Compound & System & Theory & Remark & Result \\
\hline
bare CoSi2(111), ending in a Si-Co-Si trilayer & surface Co atom (bonded to H and 7 Si, and to C of the adsorbate; 0.4 Å below the adsorbate-free surface's top heavy atom) beside reacted InMe3 (split into CH3In (on Co and Si), CH3 (on Co and Si) and CH3 (on Si)), coverage 0.91 per nm² & r2SCAN ΔSCF on r2SCAN+rVV10 geometries & its lab check passed, but had no case like this; other products may be lower & core-level Co 2p3/2 binding-energy shift (relative to the substrate's own line) -0.15 eV; initial-state part of the Co 2p3/2 shift (relative to the substrate's own line) 0.01 eV; final-state (screening) part of the Co 2p3/2 shift (relative to the substrate's own line) -0.16 eV \\
bare Co(0001) & surface Co atom (bonded to H and 9 Co; 0.1 Å above the adsorbate-free surface's top heavy atom) beside intact adsorbed SiH(NMe2)3, coverage 1.19 per nm² & PBEsol ΔSCF on r2SCAN+rVV10 geometries & its lab check passed, but had no case like this; at best metastable, as a reacted form is lower; about the mean of a spin-split line & core-level Co 2p3/2 binding-energy shift (relative to the substrate's own line) -0.14 eV \\
Al2O3(0001) (α phase, clean surface) & Co atom (in C11H10Co2O5; bonded to 5 C and Co, and to Al of the surface) of the adsorbed product of the step CCTBA → CO* + C11H10Co2O5* (CCTBA dissociates at its Co-C bond), coverage 0.73 per nm² & HSE06 ΔSCF on r2SCAN+rVV10 geometries & not checked against measurements; the product may have lower forms; less sure for a transition metal in a compound & core-level Co 2p3/2 binding-energy shift (relative to Co bonded to 5 C and Co in gaseous CCTBA) -1.04 eV \\
NiSi(010) (clean surface, Pnma indexing, b = shortest axis) & Co atom (bonded to 3 C, and to 2 Si and 2 Ni of the surface) of intact adsorbed CoCp(CO)2, coverage 0.89 per nm² & RPBE ΔSCF on r2SCAN+rVV10 geometries & not checked against measurements; the thin slab distorts; the surface is metastable, as it has a lower form; partly dissociated, with a bond stretched by over 18%; less sure for a transition metal in a compound & core-level Co 2p3/2 binding-energy shift (relative to Co bonded to 7 C in gaseous CoCp(CO)2, after adding the adsorbate-free surface's work function) -2.78 eV \\
bare TiN(100) & Co atom (bonded to 3 C and H, and to N of the surface) of intact adsorbed CoCp(CO)2, coverage 0.86 per nm² & RPBE ΔSCF on r2SCAN+rVV10 geometries & not checked against measurements; partly dissociated, with a bond stretched by over 18%; less sure for a transition metal in a compound & core-level Co 2p3/2 binding-energy shift (relative to Co bonded to 7 C in gaseous CoCp(CO)2, after adding the adsorbate-free surface's work function) -4.43 eV \\
hydroxylated monoclinic HfO2(-111), with 2.3 terminal OH and 2.3 bridging OH per nm² & Co atom (in C5H5Co; bonded to 5 C, and to 2 O of the surface) of the adsorbed product of the step O-H* + CoCp2 → O-Co(C5H5)* + CpH, coverage 0.76 per nm² & HSE06 ΔSCF on r2SCAN+rVV10 geometries & not checked against measurements; the product may have lower forms; less sure, as electrons probably drifted into a level that the hole pulls down; about the mean of a spin-split line; less sure for a transition metal in a compound & core-level Co 2p3/2 binding-energy shift (relative to Co bonded to 7 C in gaseous CoCp(CO)2) -1.14 eV \\
O-covered Ir(111) (0.25 ML, fcc sites, 2×2) & Co atom (bonded to H, 5 C and Co) of intact adsorbed dicobalt hexacarbonyl tert-butylacetylene, coverage 0.98 per nm² & RPBE ΔSCF on r2SCAN+rVV10 geometries & not checked against measurements; at best metastable, as a reacted form is lower; less sure for a transition metal in a compound & core-level Co 2p3/2 binding-energy shift (relative to Co bonded to 5 C and Co in gaseous CCTBA, after adding the adsorbate-free surface's work function) -1.39 eV \\